Within GGA-PBEsol, K2PdHg2Cl8 (space group C2/m, monoclinic) ((100)-plane biaxial strain: +3%) is found to have a mean atomic volume of 28 Å3/atom.
Within r²SCAN, copper zinc silicon selenide (space group Pmn21, orthorhombic) (P = 2 GPa) is found to have a mean atomic volume of 21 Å3/atom.
Within MACE-MPA-0 (machine-learned potential), MgZn4S4Te (space group I-4m2, tetragonal) is found to have a mean atomic volume of 22 Å3/atom.
Within PET-OMat-S (machine-learned potential), Pd4Ni (space group I4/mmm, tetragonal) is found to have a mean atomic volume of 14 Å3/atom.
Within BEEF-vdW, SrCuTeO6 (space group P-31m) is found to have a mean atomic volume of 15 Å3/atom.
Sc4ZrAg5 (space group P4/mmm, tetragonal) was studied in GGA-PBEsol, where its mean atomic volume equals 19 Å3/atom.
Within SG4, CdHg3Zn3Te7 (space group R3m) (+2.4% biaxial strain in the (0001) plane) is found to have a mean atomic volume of 33 Å3/atom.
Within r²SCAN, LaFe2Ga (space group P63/mmc) (spins ferromagnetic) (remark: doubtful) is found to have a mean atomic volume of 20 Å3/atom.
Within r²SCAN, PbSiGe6 (space group I-4) (-0.75% biaxial strain in the (110) plane) is found to have a mean atomic volume of 24 Å3/atom.
cadmium hexafluorozirconate (space group P-31c, trigonal) ((0001)-plane biaxial strain: -1.5%) was studied in r²SCAN, where its mean atomic volume equals 15 Å3/atom.
Within BEEF-vdW, alpha-O (space group C2/m) (started as C2/c) is found to have a mean atomic volume of 18 Å3/atom.
RePd5 (space group Cmmm) was studied in r²SCAN, where its mean atomic volume equals 15 Å3/atom.